Calculated properties

crystal & symmetry & theory & distance to the convex hull [meV per atom] & ρ$_{calc}$ [g/cc] & formation enthalpy with spin-orbit coupling [eV atom⁻¹] \\
\hline
AtH$_5$Sr$_3$ & Cmcm & r2SCAN & 23 & 4.74 & -0.802 \\